InBiO2 (P63/mmc), (10-10) surface, 14.5 Å film by r²SCAN → mean distance to the closest neighbouring atom 2.226 angstrom, distance between the top and bottom atomic planes of the slab 13.74 angstrom, closest atom–atom distance 2.113 angstrom
SiSn (C2), substitutional bismuth impurity at the tin site (site 3 of 5), sublattice concentration 1/15 by GGA-PBEsol (remark: doubtful) → substitution energy 0.8 eV